First-principles data

With PBEsol, we obtain for HgBeC4N4S4 in I-4 an electron effective mass of 2.48 m0.
With PBEsol, we obtain for monoclinic W3SiGe5 in C2, monoclinic (applied [001]–[010] shear of +5.4%) a frequency of the lowest Γ-point optical mode (negative values denote imaginary frequencies) of 109.4 1/cm.